r²SCAN+rVV10 predicts that a SrTiO3–SrZrO3 perovskite superlattice with (111) orientation (repeating sequence of 1 then 1 cation planes, unstressed cell) (remark: not checked against measurements) has a formation energy relative to 0.5 perovskite SrTiO3 + 0.5 perovskite SrZrO3 of 66.0 meV per formula unit.